## Ti2V2C3 (C2/m, monoclinic), -2.25% equibiaxial strain in (001), other strain components zero
PET-MAD-S 1.6 (machine-learned potential) results
elastic strain energy: 15.92 meV atom⁻¹
half-trace of the in-plane stress tensor (compression negative): -11.29 GPa

## c-In2O3, +1.5% (111) biaxial strain
DFT (r2SCAN) results
elastic strain energy: 4.288 meV atom⁻¹
half-trace of the in-plane stress tensor (compression negative): 3.674 GPa

## wurtzite ZnTe (P63mc), -3% biaxial strain in the (11-20) plane
CHGNet 0.3.0 (machine-learned potential) results
elastic strain energy: 5.800 meV atom⁻¹
half-trace of the in-plane stress tensor (compression negative): -0.894 GPa

## tetragonal rutile SnO2, uniaxial strain ∥ [110]: +1.6%
DFT (PBEsol) results
elastic strain energy: 2.962 meV atom⁻¹
uniaxial stress σ (positive in tension): 5.101 GPa

## ordered Hf0.5Ti0.5Rh3 (P4/mmm, tetragonal), -2.4% (001) biaxial strain
hybrid DFT (HSE06) results
remark: doubtful
elastic strain energy: 22.20 meV atom⁻¹

## GaIn3N2Sb2 (Pm, monoclinic), under uniaxial strain of +2.4% in the [001] direction, other dimensions fixed
DFT (r2SCAN) results
remark: doubtful
elastic strain energy: 2.003 meV atom⁻¹

## Sr5Ag (P4/mmm, tetragonal), +2% (100) biaxial strain
DFT (LDA) results
remark: doubtful
elastic strain energy: 5.546 meV atom⁻¹

## Ag4Au5Zn (P2/m, monoclinic), uniaxial strain ∥ [100]: -0.5%
PET-MAD-S 1.6 (machine-learned potential) results
elastic strain energy: 0.080 meV atom⁻¹
uniaxial stress σ (positive in tension): -0.294 GPa